DFT results

rev-vdW-DF2 predicts that the reaction SiHOC(CH3)(CHC(CH3)(O))* → acac* + SiH* on Rh(111) (acac: acetylacetonate) (remark: this method missed its lab check; the saddle has no imaginary mode on a rigid slab) has an activation barrier from the adsorbed reactant of 0.73 eV.
r2SCAN+rVV10//rev-vdW-DF2 predicts that AlCl2* → AlCl* + Cl* on Ni(111) (remark: the same calculation in rev-vdW-DF2 missed its lab check) has an activation barrier from the adsorbed reactant of 0.09 eV.
optB88-vdW//rev-vdW-DF2 predicts that AlHI2* → AlHI* + I* on Al/Sc-terminated Al3Sc(111) (remark: the same calculation in rev-vdW-DF2 missed its lab check) has an activation barrier from the adsorbed reactant of 0.11 eV and an energy of the transition state relative to the gas-phase reactant of -2.11 eV.
r2SCAN+rVV10//rev-vdW-DF2 predicts that the reaction Ni(CO)4* → Ni(CO)3* + CO* on Al/Ni-terminated NiAl(110) (remark: the same calculation in rev-vdW-DF2 missed its lab check) has an activation barrier from the adsorbed reactant of 0.20 eV and an energy of the transition state relative to the gas-phase reactant of -0.58 eV.
rev-vdW-DF2 predicts that the process MoO(NH2)Cl2(a) → MoO(HCl)(NH)Cl(a) on a β-Mo2N(001) slab terminated by Mo/N (remark: this method missed its lab check) has an activation barrier from the adsorbed reactant of 2.80 eV.
rev-vdW-DF2 predicts that loss of one H atom from adsorbed COH to the surface, forming CO* and H*, on Si-terminated Mo3Si(110) (remark: this method missed its lab check) has an activation barrier from the adsorbed reactant of 0.41 eV.
rev-vdW-DF2 predicts that the splitting of adsorbed SiHCl3 into adsorbed SiHCl2 and one chlorine adatom on the silicon-terminated (210) face of HfSi (axis lengths b < c < a) (remark: this method missed its lab check; the barrier may be too low, as DFT didn't follow the whole path; it probably has a faster way to split) has an activation barrier from the adsorbed reactant of 0.09 eV and an energy of the transition state relative to the gas-phase reactant of -1.63 eV.
r2SCAN+rVV10//rev-vdW-DF2 gives the fragmentation of surface-bound Mo(CO)5 into surface-bound Mo(CO)4 and CO on the silicon-terminated (10-11) face of MoSi2 in its hexagonal form (remark: the same calculation in rev-vdW-DF2 missed its lab check; the surface itself rearranges) an activation barrier from the adsorbed reactant of 0.46 eV.
optB88-vdW//rev-vdW-DF2 predicts that CH3O* → CH3* + O* on Mo(321) (remark: the same calculation in rev-vdW-DF2 missed its lab check) has an activation barrier from the adsorbed reactant of 1.31 eV.
r2SCAN+rVV10//rev-vdW-DF2 gives the reaction N2H4* → 2 NH2* on Ru(0001) precovered with 1.3 (EtCp) per nm² (1.59 nm² cell) (remark: the same calculation in rev-vdW-DF2 missed its lab check on clean surfaces' barriers) an activation barrier from the adsorbed reactant of 0.42 eV and a reverse activation barrier from the separately adsorbed products of 2.14 eV.
RPBE//rev-vdW-DF2 gives the reaction Al(N(CH3)2)2(acac)* → Al(N(CH3)2)2* + acac* on Al-terminated RuAl(100) (acac: acetylacetonate) an activation barrier from the adsorbed reactant of 1.75 eV and an energy of the transition state relative to the gas-phase reactant of 0.61 eV.
RPBE//rev-vdW-DF2 predicts that the reaction Cu(CH3)* → Cu* + CH3* on Al-terminated θ-CuAl2(001) (remark: the saddle has no imaginary mode on a rigid slab) has an activation barrier from the adsorbed reactant of 0.48 eV.
r2SCAN+rVV10//rev-vdW-DF2 gives the reaction CoI* → Co* + I* on Si-terminated CoSi2(111) (remark: the same calculation in rev-vdW-DF2 missed its lab check) an activation barrier from the adsorbed reactant of 0.31 eV.
RPBE//rev-vdW-DF2 predicts that the decomposition of adsorbed CHNH to adsorbed CNH and adsorbed H on the nitrogen-terminated (10-11) face of ε-TaN has an activation barrier from the adsorbed reactant of 1.66 eV.
rev-vdW-DF2 gives IrH(PF3)* → Ir(PF3)* + H* on Ir(111) (remark: this method missed its lab check) an activation barrier from the adsorbed reactant of 0.31 eV.
optB88-vdW//rev-vdW-DF2 gives the dissociation of adsorbed Ta(CH3)3Cl into adsorbed Ta(CH3)2Cl and CH3 on the Al-terminated Al3Ta(110) surface (remark: the same calculation in rev-vdW-DF2 missed its lab check) an activation barrier from the adsorbed reactant of 0.57 eV.
optB88-vdW//rev-vdW-DF2 predicts that the dissociation of COH* into OH* and C* on Si-terminated C49 TiSi2(021) (lattice parameters a < c < b) (remark: the same calculation in rev-vdW-DF2 missed its lab check) has an activation barrier from the adsorbed reactant of 0.20 eV.
RPBE//rev-vdW-DF2 predicts that AlCl2I(ads) → AlClI(ads) + Cl(ads) on Al-terminated γ-TiAl(110) has an activation barrier from the adsorbed reactant of 0.18 eV and an energy of the transition state relative to the gas-phase reactant of -1.07 eV.
optB88-vdW//rev-vdW-DF2 predicts that the reaction Co(CH2CHCH2)(CO)3* → Co(CH2CHCH2)(CO)2* + CO* on Co/Si-terminated CoSi(100) precovered with 3.8 CO per nm² (1.56 nm² cell) (remark: the same calculation in rev-vdW-DF2 missed its lab check on clean surfaces' barriers; the barrier may be too high, as the path starts above the reactants' lowest state; an earlier saddle may be higher) has an activation barrier from the adsorbed reactant of 0.45 eV and an energy of the transition state relative to the gas-phase reactant of -1.71 eV.
r2SCAN+rVV10//rev-vdW-DF2 gives the reaction SiCH3* → CH3* + Si* on Si-terminated MnP-type RhSi(011) (axes b < a < c) (remark: the same calculation in rev-vdW-DF2 missed its lab check) an activation barrier from the adsorbed reactant of 1.08 eV.
optB88-vdW//rev-vdW-DF2 predicts that CH2NH2* → CH2NH* + H* on Al/Co-terminated CoAl(110) (remark: the same calculation in rev-vdW-DF2 missed its lab check) has an activation barrier from the adsorbed reactant of 0.80 eV.
r2SCAN+rVV10//rev-vdW-DF2 predicts that the elementary step Ti(HI)NI2* → TiNI2* + HI* on TiN(100) with mixed N/Ti termination (remark: the same calculation in rev-vdW-DF2 missed its lab check; a bond is so stretched that an adsorbate may be little more than its pieces) has an activation barrier from the adsorbed reactant of 0.22 eV.
r2SCAN+rVV10//rev-vdW-DF2 predicts that cyclo[CH(SiCl3)CHCHCHCH](ads) → Cp(ads) + SiCl3(ads) on the mixed Ru/Si-terminated (110) surface of CsCl-structured RuSi (remark: the same calculation in rev-vdW-DF2 missed its lab check) has an activation barrier from the adsorbed reactant of 1.98 eV and an energy of the transition state relative to the gas-phase reactant of 0.44 eV.
rev-vdW-DF2 gives the step Al(acac)I_ads → Al(acac)_ads + I_ads on the Al/Ir-terminated IrAl(110) slab (acac: acetylacetonate) (remark: this method missed its lab check; DFT didn't follow the whole path) an activation barrier from the adsorbed reactant of 0.16 eV.
rev-vdW-DF2 predicts that Me-amd loss from adsorbed Al(Me-amd)(CH3)2, giving Al(CH3)2* + Me-amd*, on Al/Rh-terminated RhAl(110) (Me-amd: N,N'-dimethylacetamidinate) (remark: this method missed its lab check; only an estimate, as no saddle converged) has an activation barrier from the adsorbed reactant of 0.14 eV and an energy of the transition state relative to the gas-phase reactant of -1.52 eV.
RPBE//rev-vdW-DF2 predicts that the reaction Ni(cyclo[CCHCHCHCH])(NO)* → Ni(NO)* + cyclo[CCHCHCHCH]* on Ni/Si-terminated NiSi(111) has an activation barrier from the adsorbed reactant of 0.72 eV.
rev-vdW-DF2 gives loss of one I atom from adsorbed SiHI3 to the surface, forming SiHI2* and I*, on Si-terminated TaSi2(10-12) (remark: this method missed its lab check) an activation barrier from the adsorbed reactant of 0.17 eV and an energy of the transition state relative to the gas-phase reactant of -0.51 eV.
rev-vdW-DF2 predicts that the reaction SiH3Cl* → SiH3* + Cl* on Si-terminated ZrSi2(021) (axes c < a < b) (remark: this method missed its lab check; DFT didn't follow the whole path) has an activation barrier from the adsorbed reactant of 0.14 eV and an energy of the transition state relative to the gas-phase reactant of -0.36 eV.
rev-vdW-DF2 gives loss of one H atom from adsorbed CH3CH to the surface, forming CH3C* and H*, on Si-terminated NiSi2(111) (remark: this method missed its lab check) an activation barrier from the adsorbed reactant of 1.56 eV.
r2SCAN+rVV10//rev-vdW-DF2 predicts that the H-elimination step cyclo[C(O)CH2CHCHCHCHCHCH]* → cyclo[C(O)CHCHCHCHCHCHCH]* + H* on an Cu(111) slab (remark: the same calculation in rev-vdW-DF2 missed its lab check) has an activation barrier from the adsorbed reactant of 1.16 eV and an energy of the transition state relative to the gas-phase reactant of -0.75 eV.
optB88-vdW//rev-vdW-DF2 predicts that loss of one Cl atom from adsorbed SiClI2 to the surface, forming SiI2* and Cl*, on Si-terminated NbSi2(10-12) (remark: the same calculation in rev-vdW-DF2 missed its lab check) has an activation barrier from the adsorbed reactant of 0.36 eV.
rev-vdW-DF2 predicts that the reaction PtCl(CO)2* → PtCl(CO)* + CO* on Si-terminated PtSi(011) (axes b < a < c) (remark: this method missed its lab check; a bond is so stretched that an adsorbate may be little more than its pieces; the barrier may be too low, as DFT didn't follow the whole path) has an activation barrier from the adsorbed reactant of 0.52 eV.